Relaxed structures from a DFT study of a Si vacancy near the interface of nitrided SiO2 on the polar faces of 4H-SiC

They can include metastable forms and reference structures, such as a clean host or a free molecule. Learned potentials proposed many of the starting structures, and made any amorphous part.

A periodic cell (C83H3N13O62Si121, charge -1, net moment 3 μB), relaxed in HSE06:
282
Lattice="11.0972 0 0 -0.4268 11.089 0 -0.4669 -0.38 26.8402" pbc="T T T"
C 7.992 0.704 0.557
C 2.033 2.064 0.731
C 3.288 7.293 0.702
C 0.205 7.947 0.69
C 10.132 2.942 0.818
C 6.336 6.521 0.763
N 5.009 1.381 0.946
C 1.217 5.062 0.883
N 8.375 8.79 0.908
N 5.408 9.57 0.889
N 10.547 10.973 0.918
N 7.097 3.612 0.991
N 4.196 4.288 0.995
N 9.249 5.827 1.027
N 2.453 10.253 0.963
Si 9.732 1.137 1.327
Si 5.027 7.858 1.303
Si 1.994 8.553 1.346
Si 10.048 9.291 1.314
Si 7.106 10.012 1.274
Si 1.58 0.328 1.379
Si 6.685 1.906 1.367
Si 3.763 2.593 1.384
Si 0.768 3.336 1.443
Si 2.948 5.52 1.444
Si 8.047 7.08 1.419
Si 4.142 10.762 1.384
Si 8.777 4.139 1.451
Si 5.844 4.782 1.455
Si -0.159 6.253 1.482
C 9.686 1.138 3.226
C 4.995 7.778 3.212
C 1.994 8.501 3.239
C 10.128 9.243 3.221
C 7.131 10.035 3.198
C 1.581 0.383 3.263
C 6.714 1.861 3.254
C 3.716 2.596 3.273
C 0.749 3.338 3.305
C 8.833 4.092 3.313
C 5.858 4.834 3.316
C 2.885 5.569 3.307
C -0.118 6.293 3.329
C 7.979 7.062 3.29
C 4.144 10.738 3.265
Si 6.279 0.146 3.892
Si 3.29 0.874 3.905
Si 0.302 1.609 3.897
Si 8.41 2.357 3.902
Si 5.43 3.094 3.911
Si 2.457 3.834 3.925
Si 10.549 4.566 3.933
Si 7.559 5.334 3.934
Si 4.586 6.069 3.919
Si 1.593 6.792 3.92
Si 9.691 7.543 3.916
Si 6.701 8.304 3.872
Si 3.711 9.01 3.877
Si 0.724 9.743 3.884
Si 8.84 10.491 3.857
C 6.278 0.145 5.787
C 3.294 0.879 5.793
C 0.303 1.613 5.782
C 8.414 2.357 5.789
C 5.437 3.1 5.794
C 2.451 3.84 5.801
C 10.55 4.575 5.806
C 7.56 5.33 5.808
C 4.584 6.07 5.799
C 1.59 6.796 5.803
C 9.69 7.543 5.796
C 6.698 8.289 5.774
C 3.714 9.009 5.778
C 0.73 9.741 5.776
C 8.838 10.486 5.758
Si 1.584 0.376 6.403
Si 9.692 1.116 6.398
Si 6.71 1.866 6.424
Si 3.733 2.607 6.415
Si 0.738 3.343 6.412
Si 8.835 4.091 6.413
Si 5.855 4.83 6.43
Si 2.879 5.569 6.42
Si -0.126 6.311 6.415
Si 7.981 7.055 6.423
Si 4.999 7.791 6.424
Si 2.011 8.519 6.428
Si 10.12 9.264 6.415
Si 7.13 10.006 6.411
Si 4.144 10.735 6.42
C 1.588 0.374 8.275
C 9.691 1.113 8.27
C 6.709 1.87 8.308
C 3.74 2.613 8.286
C 0.737 3.349 8.284
C 8.83 4.098 8.28
C 5.852 4.83 8.312
C 2.883 5.569 8.29
C -0.131 6.317 8.284
C 7.984 7.051 8.308
C 5 7.786 8.308
C 2.011 8.518 8.318
C 10.121 9.268 8.3
C 7.128 10.004 8.298
C 4.143 10.734 8.31
Si -0.115 -0.096 8.932
Si 7.99 0.637 8.938
Si 4.999 1.373 8.944
Si 2.039 2.094 8.877
Si 10.096 2.847 8.867
Si 7.134 3.602 8.942
Si 1.169 5.109 8.891
Si 9.272 5.814 8.938
Si 8.411 8.779 8.934
Si 4.149 4.336 8.954
Si 6.278 6.556 8.953
Si 3.297 7.284 8.955
Si 0.295 8.03 8.951
Si 5.423 9.503 8.954
Si 2.433 10.243 8.957
C 2.05 2.092 10.723
C 10.088 2.846 10.711
C 1.171 5.126 10.745
C -0.109 -0.084 10.825
C 7.992 0.644 10.829
C 4.993 1.372 10.834
C 7.142 3.607 10.83
C 9.278 5.812 10.834
C 6.283 6.555 10.844
C 3.295 7.273 10.847
C 0.281 8.027 10.847
C 8.407 8.787 10.812
C 5.416 9.494 10.849
C 4.153 4.338 10.855
C 2.423 10.238 10.86
Si 0.737 3.352 11.138
Si 9.714 1.153 11.439
Si 6.702 1.882 11.443
Si 8.871 4.075 11.443
Si 8.001 7.061 11.448
Si 1.59 0.415 11.481
Si 3.706 2.611 11.463
Si 5.87 4.833 11.486
Si 2.85 5.552 11.501
Si -0.114 6.292 11.5
Si 4.992 7.761 11.509
Si 1.986 8.498 11.476
Si 10.119 9.29 11.456
Si 7.124 10.009 11.459
Si 4.136 10.73 11.472
C 0.73 3.378 12.858
C 9.731 1.192 13.335
C 6.686 1.895 13.308
C 8.016 7.068 13.309
C 2.122 8.307 13.298
C 9.936 9.274 13.297
C 7.109 10.029 13.339
C 1.642 0.663 13.357
C 3.702 2.627 13.365
C 8.907 4.063 13.356
C 5.914 4.843 13.394
C 2.835 5.496 13.435
C -0.123 6.267 13.442
C 4.994 7.73 13.428
C 4.133 10.714 13.359
Si 6.252 0.17 13.944
Si 0.346 1.887 13.887
Si 8.407 2.373 13.926
Si 2.216 3.742 13.877
Si -0.37 4.415 13.9
Si 7.672 5.347 13.929
Si 3.341 0.893 14.01
Si 5.428 3.142 13.988
Si 9.711 7.596 14
Si 6.723 8.277 13.975
Si 3.689 8.985 13.969
Si 8.816 10.578 13.961
Si 4.558 5.972 14.061
Si 1.564 6.725 14.123
C 0.737 3.322 15.17
O 7.962 5.461 15.537
H 6.743 8.289 15.454
O 3.642 0.992 15.627
O 8.383 2.205 15.563
O 3.471 8.947 15.573
O 8.543 10.758 15.585
N 6.301 0.424 15.683
N 5.378 3.112 15.748
O 4.556 5.674 15.698
N 9.542 7.768 15.701
N 1.606 6.8 15.877
N 0.758 9.493 16.103
Si 7.92 0.768 16.189
Si 5.059 1.475 16.283
H 0.722 3.286 16.256
Si 2.078 8.499 16.321
Si 9.019 6.311 16.436
Si 5.003 4.493 16.735
O 10.367 5.391 16.674
Si -0.562 8.757 16.783
Si 0.605 6.228 17.185
O 6.105 5.158 17.731
O 7.908 0.877 17.77
O 3.906 3.912 17.827
O 8.234 6.713 17.762
O -0.061 7.565 17.824
O 2.661 8.28 17.829
O 4.921 1.519 17.901
O 9.669 9.579 17.916
Si 6.883 6.325 18.525
O 1.158 5.589 18.61
Si 3.978 2.563 18.733
O 5.982 7.66 18.699
O 0.278 0.579 18.805
O 2.511 1.924 18.912
Si 9.986 10.428 19.231
Si 7.621 0.383 19.267
Si 2.492 8.785 19.325
O 6.049 10.32 19.317
O 2.078 10.351 19.34
Si 1.728 0.665 19.513
Si 5.545 8.822 19.736
O 9.01 -0.182 19.819
O 7.428 5.791 19.946
Si 0.677 6.35 19.997
O 3.962 8.76 20.004
O 7.361 1.721 20.135
O 10.139 6.172 20.14
O 1.448 7.796 20.096
O 4.57 2.772 20.218
O -0.405 9.793 20.593
Si 8.797 5.491 20.751
O 8.901 3.861 20.863
O 1.447 0.827 21.121
O 6.236 8.449 21.145
Si 7.879 2.692 21.33
O 1.179 5.642 21.389
Si 5.095 2.6 21.729
Si 0.21 10.684 21.817
O 6.509 3.376 21.884
O 5.417 1.068 22.171
O 8.562 6.09 22.229
O 7.645 10.384 22.18
O 8.593 1.823 22.501
Si 6.624 9.19 22.503
O 10.544 0.115 22.763
O 3.967 3.111 22.752
O 1.245 9.929 22.816
Si 8.98 0.333 22.999
Si 1.281 5.772 22.983
O 5.343 9.812 23.259
Si 5.29 0.229 23.544
O 1.823 4.367 23.544
Si 7.728 6.581 23.494
O 2.33 6.907 23.454
O 7.331 8.129 23.451
O 6.396 5.683 23.692
O -0.098 6.115 23.749
O 3.736 0.196 23.903
Si 3.174 3.661 24.032
Si 2.029 10.356 24.167
O 8.64 0.024 24.573
O 4.573 7.31 24.678
O 6.153 0.861 24.785
O 4.188 4.677 24.777
Si 5.282 5.859 24.834
O 8.636 6.519 24.812
Si 2.978 7.515 24.79
O 2.542 9.043 24.933
O 1.517 0.137 25.146
O 2.644 2.54 25.073
Si 10.126 6.047 25.105
O -0.048 2.164 25.234
O 8.279 2.368 25.369
Si 7.613 0.865 25.516
O 9.988 4.47 25.49
Si 1.43 1.657 25.695
Si 9.74 2.913 25.842
O 2.543 6.71 26.14
O -0.3 7.142 26.138
O 6.093 5.876 26.224
H 0.79 4.688 26.634

A periodic cell (C83H3N13O62Si121, charge -2, net moment 2 μB), relaxed in HSE06:
282
Lattice="11.0972 0 0 -0.4268 11.089 0 -0.4669 -0.38 26.8402" pbc="T T T"
C 7.992 0.707 0.554
C 2.033 2.067 0.731
C 3.288 7.295 0.7
C 0.204 7.949 0.687
C 10.132 2.944 0.817
C 6.334 6.523 0.762
N 5.009 1.384 0.943
C 1.217 5.065 0.881
N 8.375 8.792 0.904
N 5.407 9.572 0.886
N 10.547 10.976 0.915
N 7.096 3.615 0.988
N 4.196 4.291 0.992
N 9.249 5.829 1.022
N 2.452 10.255 0.96
Si 9.732 1.139 1.328
Si 5.026 7.86 1.304
Si 1.993 8.555 1.345
Si 10.047 9.293 1.314
Si 7.105 10.014 1.276
Si 1.58 0.33 1.38
Si 6.685 1.909 1.368
Si 3.763 2.595 1.386
Si 0.768 3.338 1.444
Si 2.947 5.523 1.446
Si 8.046 7.082 1.419
Si 4.141 10.764 1.385
Si 8.777 4.142 1.452
Si 5.843 4.784 1.456
Si -0.16 6.255 1.482
C 9.685 1.141 3.223
C 4.994 7.781 3.21
C 1.993 8.503 3.236
C 10.127 9.245 3.218
C 7.13 10.038 3.195
C 1.58 0.386 3.261
C 6.713 1.863 3.252
C 3.716 2.599 3.271
C 0.748 3.341 3.303
C 8.832 4.095 3.31
C 5.857 4.836 3.314
C 2.884 5.572 3.306
C -0.119 6.296 3.326
C 7.978 7.064 3.286
C 4.144 10.741 3.263
Si 6.278 0.149 3.894
Si 3.289 0.877 3.908
Si 0.301 1.612 3.899
Si 8.409 2.36 3.904
Si 5.43 3.097 3.913
Si 2.456 3.837 3.927
Si 10.548 4.569 3.935
Si 7.558 5.337 3.936
Si 4.585 6.071 3.921
Si 1.592 6.795 3.922
Si 9.69 7.546 3.917
Si 6.7 8.306 3.874
Si 3.71 9.013 3.879
Si 0.724 9.745 3.886
Si 8.839 10.494 3.859
C 6.277 0.148 5.784
C 3.292 0.882 5.791
C 0.301 1.616 5.779
C 8.413 2.361 5.787
C 5.436 3.104 5.792
C 2.45 3.843 5.799
C 10.549 4.579 5.803
C 7.558 5.334 5.806
C 4.583 6.073 5.798
C 1.589 6.8 5.801
C 9.688 7.546 5.793
C 6.697 8.293 5.771
C 3.712 9.013 5.776
C 0.729 9.744 5.773
C 8.837 10.489 5.754
Si 1.583 0.378 6.407
Si 9.69 1.119 6.402
Si 6.708 1.87 6.428
Si 3.731 2.61 6.42
Si 0.736 3.346 6.415
Si 8.834 4.095 6.417
Si 5.854 4.835 6.435
Si 2.878 5.572 6.424
Si -0.128 6.314 6.419
Si 7.98 7.059 6.428
Si 4.998 7.795 6.429
Si 2.009 8.522 6.433
Si 10.119 9.267 6.42
Si 7.129 10.009 6.416
Si 4.143 10.738 6.425
C 1.586 0.376 8.273
C 9.689 1.117 8.266
C 6.707 1.875 8.306
C 3.738 2.616 8.285
C 0.736 3.353 8.28
C 8.828 4.103 8.278
C 5.85 4.835 8.313
C 2.882 5.573 8.288
C -0.133 6.321 8.281
C 7.983 7.055 8.306
C 4.999 7.79 8.307
C 2.009 8.521 8.316
C 10.119 9.272 8.296
C 7.126 10.008 8.295
C 4.141 10.737 8.309
Si -0.118 -0.094 8.94
Si 7.989 0.64 8.941
Si 4.997 1.376 8.949
Si 2.036 2.095 8.884
Si 10.094 2.85 8.869
Si 7.133 3.606 8.946
Si 1.166 5.113 8.895
Si 9.271 5.82 8.944
Si 8.411 8.784 8.944
Si 4.146 4.34 8.96
Si 6.277 6.562 8.96
Si 3.295 7.289 8.962
Si 0.292 8.035 8.96
Si 5.423 9.507 8.96
Si 2.429 10.246 8.965
C 2.046 2.09 10.722
C 10.085 2.852 10.707
C 1.17 5.131 10.742
C -0.113 -0.079 10.818
C 7.99 0.648 10.825
C 4.99 1.375 10.833
C 7.14 3.612 10.829
C 9.276 5.817 10.834
C 6.283 6.562 10.846
C 3.291 7.279 10.845
C 0.277 8.031 10.844
C 8.413 8.793 10.807
C 5.416 9.499 10.849
C 4.15 4.342 10.857
C 2.42 10.24 10.859
Si 0.736 3.354 11.138
Si 9.715 1.155 11.439
Si 6.7 1.884 11.444
Si 8.871 4.082 11.446
Si 1.58 0.408 11.504
Si 3.699 2.612 11.467
Si 5.869 4.84 11.489
Si 2.846 5.561 11.505
Si -0.115 6.301 11.507
Si 8.004 7.076 11.456
Si 4.986 7.767 11.514
Si 1.975 8.505 11.492
Si 10.127 9.3 11.508
Si 7.132 10.009 11.466
Si 4.131 10.732 11.477
C 0.726 3.382 12.855
C 9.727 1.2 13.325
C 6.683 1.899 13.305
C 8.025 7.08 13.314
C 2.093 8.336 13.304
C 10.048 9.317 13.316
C 7.12 10.036 13.342
C 1.627 0.628 13.363
C 3.699 2.628 13.366
C 8.903 4.069 13.355
C 5.914 4.849 13.395
C 2.83 5.505 13.439
C -0.127 6.273 13.442
C 4.986 7.74 13.432
C 4.132 10.719 13.359
Si 6.258 0.166 13.935
Si 0.35 1.875 13.871
Si 8.41 2.373 13.919
Si 2.212 3.746 13.874
Si -0.371 4.421 13.896
Si 7.676 5.364 13.923
Si 8.872 10.554 13.941
Si 3.322 0.888 14.003
Si 5.425 3.144 13.98
Si 9.734 7.66 13.986
Si 6.726 8.287 13.97
Si 3.665 8.993 13.972
Si 4.554 5.979 14.057
Si 1.554 6.75 14.118
C 0.736 3.317 15.162
O 7.96 5.476 15.534
H 6.738 8.29 15.451
O 3.647 0.992 15.622
O 8.385 2.204 15.559
O 3.466 8.949 15.581
O 8.568 10.757 15.572
N 6.312 0.42 15.678
N 5.382 3.11 15.743
O 4.555 5.674 15.698
N 9.576 7.784 15.709
N 1.594 6.816 15.882
Si 7.938 0.755 16.169
H 0.723 3.28 16.249
Si 5.068 1.469 16.268
N 0.798 9.521 16.292
Si 9.031 6.325 16.417
Si 2.091 8.504 16.369
Si 5.003 4.488 16.724
O 10.364 5.379 16.659
Si -0.543 8.75 16.838
Si 0.599 6.214 17.176
O 6.1 5.15 17.731
O 7.926 0.859 17.758
O 3.906 3.903 17.821
O 8.239 6.706 17.753
O 4.936 1.512 17.892
O -0.087 7.516 17.869
O 2.739 8.211 17.852
O 9.629 9.533 17.966
Si 6.889 6.319 18.509
O 1.16 5.56 18.603
Si 3.98 2.548 18.714
O 5.988 7.654 18.699
O 0.286 0.547 18.806
O 2.519 1.895 18.892
Si 9.98 10.413 19.245
Si 7.632 0.383 19.254
Si 2.522 8.756 19.326
O 2.1 10.32 19.338
O 6.067 10.312 19.323
Si 1.744 0.631 19.492
Si 5.561 8.814 19.738
O 9.023 -0.146 19.841
O 7.428 5.784 19.937
Si 0.676 6.345 19.973
O 3.982 8.755 20.038
O 7.348 1.724 20.12
O 10.138 6.163 20.145
O 1.463 7.782 20.099
O 4.556 2.761 20.21
O -0.413 9.783 20.614
Si 8.794 5.485 20.742
O 8.896 3.855 20.863
O 1.47 0.808 21.105
O 6.265 8.438 21.143
Si 7.869 2.686 21.316
O 1.173 5.637 21.378
Si 5.086 2.594 21.715
Si 0.218 10.687 21.815
O 6.499 3.371 21.874
O 5.411 1.065 22.165
O 8.554 6.083 22.224
O 7.674 10.364 22.191
O 8.576 1.817 22.494
Si 6.639 9.181 22.502
O 3.962 3.107 22.746
O 10.56 0.145 22.761
O 1.244 9.929 22.824
Si 8.993 0.337 22.995
Si 1.276 5.771 22.968
O 5.356 9.812 23.248
O 2.324 6.904 23.45
Si 5.296 0.225 23.537
O 1.819 4.368 23.537
Si 7.726 6.57 23.492
O 7.324 8.118 23.464
O 6.394 5.672 23.692
O -0.1 6.114 23.743
O 3.745 0.187 23.91
Si 3.17 3.659 24.023
Si 2.033 10.354 24.171
O 8.653 0.032 24.573
O 4.569 7.305 24.667
O 6.162 0.858 24.776
O 4.183 4.674 24.771
Si 5.278 5.855 24.831
O 8.635 6.507 24.809
Si 2.974 7.509 24.785
O 2.541 9.037 24.935
O 2.64 2.539 25.066
Si 10.129 6.045 25.101
O 1.523 0.137 25.151
O -0.048 2.16 25.234
O 8.28 2.372 25.367
Si 7.619 0.866 25.513
O 9.995 4.468 25.487
Si 1.43 1.657 25.696
Si 9.742 2.913 25.843
O 2.546 6.705 26.137
O -0.301 7.144 26.133
O 6.087 5.877 26.221
H 0.792 4.69 26.633

A periodic cell (C83H3N13O62Si121, charge -3, net moment 1 μB), relaxed in HSE06:
282
Lattice="11.0972 0 0 -0.4268 11.089 0 -0.4669 -0.38 26.8402" pbc="T T T"
C 7.992 0.709 0.553
C 2.033 2.07 0.73
C 3.287 7.296 0.7
C 0.204 7.951 0.687
C 10.132 2.946 0.817
C 6.333 6.525 0.762
N 5.009 1.386 0.941
C 1.217 5.067 0.88
N 8.375 8.794 0.902
N 5.407 9.574 0.885
N 10.547 10.978 0.914
N 7.096 3.618 0.986
N 4.196 4.293 0.99
N 9.248 5.831 1.02
N 2.452 10.257 0.958
Si 9.732 1.14 1.331
Si 5.025 7.862 1.308
Si 1.993 8.557 1.348
Si 10.047 9.295 1.317
Si 7.105 10.015 1.279
Si 1.58 0.332 1.383
Si 6.685 1.911 1.37
Si 3.763 2.598 1.389
Si 0.768 3.341 1.447
Si 2.947 5.525 1.448
Si 8.046 7.084 1.421
Si 4.141 10.766 1.389
Si 8.776 4.144 1.454
Si 5.843 4.786 1.459
Si -0.16 6.258 1.484
C 9.685 1.143 3.223
C 4.993 7.784 3.21
C 1.993 8.506 3.235
C 10.127 9.248 3.217
C 7.13 10.04 3.194
C 1.58 0.388 3.26
C 6.713 1.866 3.251
C 3.716 2.601 3.27
C 0.748 3.343 3.303
C 8.832 4.097 3.309
C 5.857 4.839 3.312
C 2.884 5.575 3.305
C -0.119 6.298 3.325
C 7.978 7.066 3.285
C 4.144 10.743 3.262
Si 6.278 0.151 3.898
Si 3.289 0.879 3.912
Si 0.302 1.614 3.903
Si 8.409 2.362 3.909
Si 5.43 3.1 3.917
Si 2.456 3.839 3.931
Si 10.548 4.572 3.938
Si 7.558 5.338 3.94
Si 4.585 6.073 3.925
Si 1.591 6.797 3.926
Si 9.689 7.548 3.922
Si 6.7 8.308 3.879
Si 3.71 9.016 3.884
Si 0.723 9.748 3.891
Si 8.84 10.496 3.864
C 6.277 0.15 5.783
C 3.292 0.885 5.79
C 0.302 1.618 5.779
C 8.414 2.362 5.787
C 5.436 3.106 5.79
C 2.45 3.846 5.798
C 10.549 4.582 5.801
C 7.558 5.336 5.805
C 4.583 6.076 5.797
C 1.589 6.803 5.8
C 9.688 7.55 5.793
C 6.697 8.295 5.771
C 3.712 9.015 5.777
C 0.729 9.747 5.773
C 8.838 10.491 5.754
Si 1.583 0.381 6.417
Si 9.692 1.12 6.41
Si 6.709 1.872 6.434
Si 3.732 2.612 6.426
Si 0.736 3.348 6.42
Si 8.835 4.097 6.422
Si 5.854 4.837 6.44
Si 2.878 5.575 6.429
Si -0.128 6.317 6.425
Si 7.98 7.061 6.434
Si 4.998 7.797 6.434
Si 2.008 8.526 6.442
Si 10.119 9.27 6.429
Si 7.13 10.012 6.421
Si 4.142 10.741 6.432
C 1.586 0.38 8.274
C 9.692 1.117 8.268
C 6.708 1.877 8.306
C 3.74 2.619 8.282
C 0.736 3.356 8.276
C 8.828 4.104 8.278
C 5.851 4.837 8.312
C 2.883 5.576 8.286
C -0.133 6.325 8.281
C 7.983 7.056 8.305
C 4.999 7.793 8.306
C 2.008 8.525 8.318
C 10.12 9.275 8.299
C 7.126 10.011 8.293
C 4.141 10.74 8.309
Si 7.991 0.642 8.949
Si 2.037 2.099 8.894
Si 10.096 2.851 8.875
Si 1.166 5.116 8.898
Si -0.113 -0.093 8.963
Si 4.997 1.379 8.956
Si 7.134 3.607 8.952
Si 4.146 4.341 8.965
Si 9.271 5.821 8.951
Si 6.278 6.564 8.965
Si 3.293 7.293 8.968
Si 0.29 8.038 8.972
Si 8.411 8.786 8.953
Si 5.423 9.511 8.966
Si 2.428 10.252 8.98
C 2.049 2.094 10.717
C 10.087 2.851 10.706
C 1.171 5.136 10.738
C -0.104 -0.082 10.831
C 7.992 0.649 10.825
C 4.992 1.378 10.833
C 7.142 3.613 10.83
C 9.276 5.817 10.836
C 6.282 6.564 10.847
C 3.291 7.283 10.846
C 0.276 8.032 10.849
C 8.411 8.792 10.805
C 5.417 9.502 10.848
C 4.152 4.346 10.854
C 2.422 10.244 10.862
Si 0.743 3.355 11.138
Si 9.725 1.149 11.449
Si 6.703 1.883 11.448
Si 3.695 2.613 11.477
Si 8.877 4.079 11.452
Si 5.869 4.841 11.492
Si 2.846 5.562 11.506
Si -0.114 6.302 11.515
Si 8.004 7.078 11.464
Si 4.986 7.772 11.517
Si 1.972 8.513 11.493
Si 10.125 9.3 11.543
Si 7.134 10.009 11.471
Si 4.128 10.734 11.483
Si 1.59 0.413 11.578
C 0.724 3.391 12.849
C 9.741 1.191 13.325
C 6.692 1.9 13.306
C 8.013 7.066 13.32
C 2.107 8.32 13.304
C 10.032 9.29 13.326
C 7.113 10.04 13.343
C 1.641 0.587 13.382
C 3.728 2.647 13.367
C 8.907 4.063 13.357
C 5.917 4.853 13.393
C 2.83 5.508 13.436
C -0.134 6.27 13.446
C 4.982 7.745 13.433
C 4.13 10.728 13.357
Si 0.412 1.841 13.838
Si 6.253 0.166 13.927
Si 8.428 2.36 13.914
Si 2.22 3.737 13.863
Si -0.361 4.408 13.895
Si 7.675 5.355 13.921
Si 8.887 10.532 13.931
Si 3.281 0.901 13.977
Si 5.431 3.149 13.972
Si 9.72 7.666 13.98
Si 6.725 8.289 13.966
Si 3.663 9.01 13.973
Si 4.554 5.982 14.051
Si 1.547 6.742 14.115
C 0.758 3.309 15.151
H 6.734 8.288 15.448
O 7.951 5.46 15.538
O 3.644 1.005 15.607
O 8.388 2.195 15.558
O 3.457 8.949 15.583
O 8.565 10.741 15.57
N 6.309 0.416 15.673
N 5.393 3.112 15.742
O 4.557 5.677 15.697
N 9.575 7.763 15.718
N 1.588 6.81 15.885
Si 7.939 0.743 16.154
Si 5.061 1.467 16.247
H 0.758 3.269 16.239
Si 9.028 6.304 16.412
Si 2.089 8.496 16.373
N 0.795 9.508 16.352
Si 5 4.483 16.713
O 10.36 5.356 16.665
Si -0.552 8.724 16.85
Si 0.594 6.195 17.169
O 7.929 0.847 17.749
O 6.085 5.144 17.741
O 3.9 3.899 17.814
O 8.243 6.676 17.759
O 4.933 1.507 17.881
O -0.095 7.484 17.889
O 2.756 8.194 17.854
O 9.612 9.499 17.987
Si 6.885 6.309 18.505
O 1.161 5.543 18.603
Si 3.975 2.54 18.694
O 5.995 7.652 18.699
O 0.282 0.527 18.802
O 2.513 1.887 18.884
Si 7.633 0.379 19.241
Si 9.972 10.398 19.245
Si 2.526 8.748 19.319
O 2.107 10.313 19.345
O 6.068 10.308 19.329
Si 1.743 0.62 19.479
Si 5.561 8.809 19.735
O 9.022 -0.142 19.845
O 7.414 5.781 19.945
Si 0.666 6.349 19.952
O 3.984 8.748 20.043
O 7.342 1.719 20.113
O 10.129 6.16 20.147
O 1.462 7.78 20.097
O 4.546 2.75 20.2
O -0.421 9.777 20.623
Si 8.786 5.483 20.737
O 8.889 3.851 20.862
O 1.468 0.805 21.096
O 6.265 8.434 21.145
Si 7.861 2.681 21.307
O 1.161 5.644 21.369
Si 5.078 2.588 21.7
Si 0.216 10.689 21.81
O 6.491 3.366 21.866
O 5.405 1.061 22.162
O 8.551 6.076 22.225
O 7.682 10.354 22.196
O 8.566 1.813 22.489
Si 6.64 9.177 22.5
O 3.958 3.103 22.738
O 10.562 0.155 22.761
O 1.241 9.934 22.825
Si 8.993 0.337 22.992
Si 1.269 5.774 22.956
O 5.36 9.813 23.249
O 2.317 6.905 23.447
Si 5.297 0.226 23.535
O 1.816 4.37 23.524
Si 7.723 6.564 23.491
O 7.318 8.111 23.466
O 6.391 5.666 23.694
O -0.103 6.115 23.742
O 3.747 0.185 23.913
Si 3.164 3.659 24.012
Si 2.031 10.355 24.17
O 8.655 0.035 24.572
O 4.564 7.303 24.656
O 6.164 0.861 24.773
O 4.178 4.673 24.763
Si 5.273 5.854 24.828
O 8.633 6.502 24.809
Si 2.969 7.508 24.782
O 2.538 9.037 24.932
O 2.634 2.541 25.057
Si 10.128 6.046 25.101
O 1.524 0.138 25.151
O -0.05 2.16 25.234
O 8.28 2.374 25.365
Si 7.62 0.867 25.514
O 9.997 4.467 25.485
Si 1.429 1.659 25.698
Si 9.742 2.913 25.846
O 2.547 6.706 26.136
O -0.303 7.146 26.131
O 6.078 5.88 26.219
H 0.793 4.692 26.632
